Calculated properties

[HSE06 + SOC] LaBN2 in P-1, No. 2, free holes: Seebeck coefficient at 600 K and a carrier concentration of 1e+18 cm⁻³ = 737 μV K⁻¹, Seebeck coefficient at 600 K and a carrier concentration of 1e+19 cm⁻³ = 538 μV K⁻¹, Seebeck coefficient at 600 K and a carrier concentration of 1e+20 cm⁻³ = 342 μV K⁻¹, Seebeck coefficient at 600 K and a carrier concentration of 1e+21 cm⁻³ = 158 μV K⁻¹
[HSE06 + SOC] YSc3O6 in P21/m, holes: Seebeck coefficient at 600 K and a carrier concentration of 1e+18 cm⁻³ = 642 μV K⁻¹, Seebeck coefficient at 600 K and a carrier concentration of 1e+19 cm⁻³ = 444 μV K⁻¹, Seebeck coefficient at 600 K and a carrier concentration of 1e+20 cm⁻³ = 248 μV K⁻¹, Seebeck coefficient at 600 K and a carrier concentration of 1e+21 cm⁻³ = 70 μV K⁻¹
[r2SCAN + SOC] SrZnPF in P4/nmm, electrons: Seebeck coefficient at 600 K and a carrier concentration of 1e+18 cm⁻³ = -473 μV K⁻¹, Seebeck coefficient at 600 K and a carrier concentration of 1e+19 cm⁻³ = -278 μV K⁻¹, Seebeck coefficient at 600 K and a carrier concentration of 1e+20 cm⁻³ = -105 μV K⁻¹
[HSE06 + SOC] La3Ba2Si3O12F in P63/m, No. 176, free holes (remark: The holes are so heavy that they may hop rather than move in bands, which the calculation assumes): Seebeck coefficient at 600 K and a carrier concentration of 1e+18 cm⁻³ = 762 μV K⁻¹, Seebeck coefficient at 600 K and a carrier concentration of 1e+19 cm⁻³ = 564 μV K⁻¹, Seebeck coefficient at 600 K and a carrier concentration of 1e+20 cm⁻³ = 367 μV K⁻¹, Seebeck coefficient at 600 K and a carrier concentration of 1e+21 cm⁻³ = 181 μV K⁻¹
[r2SCAN + SOC] alumina in C2/m, No. 12, conduction electrons: Seebeck coefficient at 600 K and a carrier concentration of 1e+18 cm⁻³ = -466 μV K⁻¹, Seebeck coefficient at 600 K and a carrier concentration of 1e+19 cm⁻³ = -271 μV K⁻¹, Seebeck coefficient at 600 K and a carrier concentration of 1e+20 cm⁻³ = -104 μV K⁻¹
[HSE06 + SOC] Bi2MgBa2 in Cmc21, No. 36, conduction electrons: Seebeck coefficient at 600 K and a carrier concentration of 1e+18 cm⁻³ = -399 μV K⁻¹, Seebeck coefficient at 600 K and a carrier concentration of 1e+19 cm⁻³ = -238 μV K⁻¹, Seebeck coefficient at 600 K and a carrier concentration of 1e+20 cm⁻³ = -109 μV K⁻¹
[r2SCAN + SOC] Al2Ca5P6 in Pbam, No. 55, conduction electrons (remark: The undoped crystal's own electrons and holes change the coefficient by 10 μV/K or more up to 10¹⁹ per cm³ at 900 K, and the second set's often at heavier doping and lower temperature too. Those values hang on the gap, and on giving electrons and holes the same relaxation time. r2SCAN usually makes a gap too narrow. HSE06 gives these bands a gap of 1.19 eV): Seebeck coefficient at 600 K and a carrier concentration of 1e+18 cm⁻³ = -564 μV K⁻¹, Seebeck coefficient at 600 K and a carrier concentration of 1e+19 cm⁻³ = -371 μV K⁻¹, Seebeck coefficient at 600 K and a carrier concentration of 1e+20 cm⁻³ = -184 μV K⁻¹, Seebeck coefficient at 600 K and a carrier concentration of 1e+21 cm⁻³ = -36 μV K⁻¹
[r2SCAN + SOC] B1 lanthanum antimonide, free holes (remark: The undoped crystal's own electrons and holes change the coefficient by 10 μV/K or more up to 10²⁰ per cm³ at 300 K, up to 10²⁰ at 600 K and up to 10²⁰ at 900 K, and the second set's often at heavier doping and lower temperature too. Those values, of which some even have their sign reversed, hang on the overlap, and on giving electrons and holes the same relaxation time. r2SCAN can close a real gap. HSE06 gives these bands no gap): Seebeck coefficient at 600 K and a carrier concentration of 1e+18 cm⁻³ = -24 μV K⁻¹, Seebeck coefficient at 600 K and a carrier concentration of 1e+19 cm⁻³ = -23 μV K⁻¹, Seebeck coefficient at 600 K and a carrier concentration of 1e+20 cm⁻³ = -10 μV K⁻¹, Seebeck coefficient at 600 K and a carrier concentration of 1e+21 cm⁻³ = 68 μV K⁻¹
[r2SCAN + SOC] HgCuAgGeS4 in I-4, No. 82, free holes (remark: The undoped crystal's own electrons and holes change the coefficient by 10 μV/K or more up to 10¹⁸ per cm³ at 300 K, up to 10¹⁹ at 600 K and up to 10²⁰ at 900 K, and the second set's often at heavier doping and lower temperature too. Those values, of which some even have their sign reversed, hang on the gap, and on giving electrons and holes the same relaxation time. r2SCAN usually makes a gap too narrow. HSE06 gives these bands a gap of 1.03 eV): Seebeck coefficient at 600 K and a carrier concentration of 1e+18 cm⁻³ = -120 μV K⁻¹, Seebeck coefficient at 600 K and a carrier concentration of 1e+19 cm⁻³ = 338 μV K⁻¹, Seebeck coefficient at 600 K and a carrier concentration of 1e+20 cm⁻³ = 311 μV K⁻¹, Seebeck coefficient at 600 K and a carrier concentration of 1e+21 cm⁻³ = 146 μV K⁻¹
[HSE06 + SOC] hafnium disulfide in Fd-3m, No. 227, free holes: Seebeck coefficient at 600 K and a carrier concentration of 1e+18 cm⁻³ = 641 μV K⁻¹, Seebeck coefficient at 600 K and a carrier concentration of 1e+19 cm⁻³ = 444 μV K⁻¹, Seebeck coefficient at 600 K and a carrier concentration of 1e+20 cm⁻³ = 254 μV K⁻¹, Seebeck coefficient at 600 K and a carrier concentration of 1e+21 cm⁻³ = 112 μV K⁻¹
[r2SCAN + SOC] InAsSe in Pnma, electrons (remark: The undoped crystal's own electrons and holes change the coefficient by 10 μV/K or more up to 10¹⁸ per cm³ at 900 K, and the second set's often at heavier doping and lower temperature too. Those values hang on the gap, and on giving electrons and holes the same relaxation time. r2SCAN usually makes a gap too narrow. HSE06 gives these bands a gap of 1.22 eV): Seebeck coefficient at 600 K and a carrier concentration of 1e+18 cm⁻³ = -469 μV K⁻¹, Seebeck coefficient at 600 K and a carrier concentration of 1e+19 cm⁻³ = -275 μV K⁻¹, Seebeck coefficient at 600 K and a carrier concentration of 1e+20 cm⁻³ = -112 μV K⁻¹
[HSE06 hybrid DFT] neodymium oxysulfide in P-3m1, No. 164, free holes: Seebeck coefficient at 600 K and a carrier concentration of 1e+18 cm⁻³ = 695 μV K⁻¹, Seebeck coefficient at 600 K and a carrier concentration of 1e+19 cm⁻³ = 496 μV K⁻¹, Seebeck coefficient at 600 K and a carrier concentration of 1e+20 cm⁻³ = 300 μV K⁻¹, Seebeck coefficient at 600 K and a carrier concentration of 1e+21 cm⁻³ = 115 μV K⁻¹